DFT results

MoF5 adsorbed on Mo(111)
functional: r²SCAN+rVV10//rev-vdW-DF2
remark: the same calculation in rev-vdW-DF2 missed its lab check on binding energies; some starts fell apart, so it may be short-lived
harmonic ΔG_ads at 200 °C, 10 Pa: -4.13 eV
harmonic ΔG_ads at 300 °C, 10 Pa: -3.83 eV
harmonic ΔG_ads at 400 °C, 10 Pa: -3.53 eV

SiCl2I2 adsorbed on Ni-terminated δ-Ni2Si(100) (axes b < a < c)
functional: r²SCAN+rVV10//rev-vdW-DF2
remark: the same calculation in rev-vdW-DF2 missed its lab check on binding energies; some starts fell apart, so it may be short-lived
harmonic ΔG_ads at 200 °C, 10 Pa: -0.51 eV
harmonic ΔG_ads at 300 °C, 10 Pa: -0.24 eV
harmonic ΔG_ads at 400 °C, 10 Pa: 0.03 eV

Ir(111) with adsorbed CH₃
functional: rev-vdW-DF2
remark: this method missed its lab check on binding energies
harmonic ΔG_ads at 200 °C, 10 Pa: -1.03 eV
harmonic ΔG_ads at 300 °C, 10 Pa: -0.81 eV
harmonic ΔG_ads at 400 °C, 10 Pa: -0.58 eV

Si-terminated Mo₅Si₃(110) with an adsorbed Cl atom
functional: RPBE//rev-vdW-DF2
remark: the same calculation in rev-vdW-DF2 missed its lab check on binding energies
harmonic ΔG_ads at 200 °C, 10 Pa: -2.33 eV
harmonic ΔG_ads at 300 °C, 10 Pa: -2.12 eV
harmonic ΔG_ads at 400 °C, 10 Pa: -1.91 eV

MoOI₄ adsorbate on the silicon-terminated (112) face of tetragonal-phase MoSi₂
functional: optB88-vdW//rev-vdW-DF2
remark: the same calculation in rev-vdW-DF2 missed its lab check on binding energies; the surface itself rearranges; some starts fell apart, so it may be short-lived
harmonic ΔG_ads at 200 °C, 10 Pa: -2.66 eV
harmonic ΔG_ads at 300 °C, 10 Pa: -2.37 eV
harmonic ΔG_ads at 400 °C, 10 Pa: -2.08 eV

H2O2 adsorbed on Ni(111)
functional: optB88-vdW//rev-vdW-DF2
remark: the same calculation in rev-vdW-DF2 missed its lab check on binding energies
harmonic ΔG_ads at 200 °C, 10 Pa: 0.50 eV
harmonic ΔG_ads at 300 °C, 10 Pa: 0.72 eV
harmonic ΔG_ads at 400 °C, 10 Pa: 0.93 eV

AlClF2 adsorbed on Al-terminated Al3Ta(110)
functional: RPBE//rev-vdW-DF2
remark: the same calculation in rev-vdW-DF2 missed its lab check on binding energies
harmonic ΔG_ads at 200 °C, 10 Pa: -0.44 eV
harmonic ΔG_ads at 300 °C, 10 Pa: -0.17 eV
harmonic ΔG_ads at 400 °C, 10 Pa: 0.09 eV

Si-terminated HfSi(210) (lattice constants b < c < a) with adsorbed SiH₂Br₂
functional: rev-vdW-DF2
remark: this method missed its lab check on binding energies; some starts fell apart, so it may be short-lived
harmonic ΔG_ads at 200 °C, 10 Pa: -0.76 eV
harmonic ΔG_ads at 300 °C, 10 Pa: -0.50 eV
harmonic ΔG_ads at 400 °C, 10 Pa: -0.25 eV

Ru(101̄1) with adsorbed CH₃C(CH₂)OH
functional: r²SCAN+rVV10//rev-vdW-DF2
remark: the same calculation in rev-vdW-DF2 missed its lab check on binding energies
harmonic ΔG_ads at 200 °C, 10 Pa: -0.71 eV
harmonic ΔG_ads at 300 °C, 10 Pa: -0.42 eV
harmonic ΔG_ads at 400 °C, 10 Pa: -0.14 eV

HN(CH₃)₂ adsorbed on Si-terminated MnP-type RhSi(011) (axes b < a < c)
functional: rev-vdW-DF2
remark: this method missed its lab check on binding energies
harmonic ΔG_ads at 200 °C, 10 Pa: -0.29 eV
harmonic ΔG_ads at 300 °C, 10 Pa: -0.04 eV
harmonic ΔG_ads at 400 °C, 10 Pa: 0.21 eV

MoO2Br2 adsorbed on Si-terminated Mo3Si(110)
functional: r²SCAN+rVV10//rev-vdW-DF2
remark: the same calculation in rev-vdW-DF2 missed its lab check on binding energies
harmonic ΔG_ads at 200 °C, 10 Pa: -2.14 eV
harmonic ΔG_ads at 300 °C, 10 Pa: -1.84 eV
harmonic ΔG_ads at 400 °C, 10 Pa: -1.55 eV

cyclo-C(CH₂CH₃)CH₂CH₂CH₂CH adsorbed on the Ni/Si-terminated NiSi(111) surface
functional: optB88-vdW//rev-vdW-DF2
remark: the same calculation in rev-vdW-DF2 missed its lab check on binding energies
harmonic ΔG_ads at 200 °C, 10 Pa: -0.24 eV
harmonic ΔG_ads at 300 °C, 10 Pa: 0.06 eV
harmonic ΔG_ads at 400 °C, 10 Pa: 0.35 eV

W(110) with adsorbed HN(CH₃)₂
functional: r²SCAN+rVV10//rev-vdW-DF2
remark: the same calculation in rev-vdW-DF2 missed its lab check on binding energies
harmonic ΔG_ads at 200 °C, 10 Pa: -0.27 eV
harmonic ΔG_ads at 300 °C, 10 Pa: -0.01 eV
harmonic ΔG_ads at 400 °C, 10 Pa: 0.24 eV

adsorbed CH₃NH₂ on Al/Ir-terminated IrAl(110)
functional: RPBE//rev-vdW-DF2
remark: the same calculation in rev-vdW-DF2 missed its lab check on binding energies
harmonic ΔG_ads at 200 °C, 10 Pa: 0.78 eV
harmonic ΔG_ads at 300 °C, 10 Pa: 1.03 eV
harmonic ΔG_ads at 400 °C, 10 Pa: 1.28 eV

CH₃Br adsorbate on the silicon-terminated (112) face of tetragonal-phase WSi₂
functional: optB88-vdW//rev-vdW-DF2
remark: the same calculation in rev-vdW-DF2 missed its lab check on binding energies
harmonic ΔG_ads at 200 °C, 10 Pa: 0.59 eV
harmonic ΔG_ads at 300 °C, 10 Pa: 0.80 eV
harmonic ΔG_ads at 400 °C, 10 Pa: 1.00 eV

TiI3 adsorbed on Al-terminated γ-TiAl(110)
functional: RPBE//rev-vdW-DF2
remark: the same calculation in rev-vdW-DF2 missed its lab check on binding energies
harmonic ΔG_ads at 200 °C, 10 Pa: -0.45 eV
harmonic ΔG_ads at 300 °C, 10 Pa: -0.16 eV
harmonic ΔG_ads at 400 °C, 10 Pa: 0.12 eV